DFT results

bare monoclinic HfO2(001), etch step *Hf + *OH + HF(g) → *Hf-F + H2O(g) (HF turning OH into H2O; once the site has reacted with 1 HF), 1.06 nm² cell by r2SCAN+rVV10 (remark: not checked against measurements; the surface is metastable, as it has a lower form) → reactant adsorption energy before reaction (negative means binding) -0.88 eV, reaction energy from the separated reactants to the separated products 1.06 eV, minimum ΔE_rxn over the sites sampled (separated reactants → separated products) -0.10 eV, reaction energy from the separated reactants to the adsorbed products, before desorption -0.87 eV
F⁻-mediated splitting of In(OH)2(H2O)-OIn(OH)2(H2O) (In2O3 model cluster) at its In–O bond under aqueous conditions, 1 M etchant, 3 more waters treated explicitly, bond from the metal to the incoming group forms first by PBE0-D3(BJ)/SMD//B3LYP-D4 (remark: this method missed its lab check; the change with temperature is unreliable; the metal has fewer neighbors than in many solids, so may react far more easily than its film; the metal may hold too few waters; ωB97M-V's barriers on metals are below measured ones; forms with a further bridge, which can be much lower, were left out) → decadic logarithm of the Eyring–Polanyi rate per bond in s⁻¹ at 80 °C with etchant at 1 mol dm⁻³ 8.2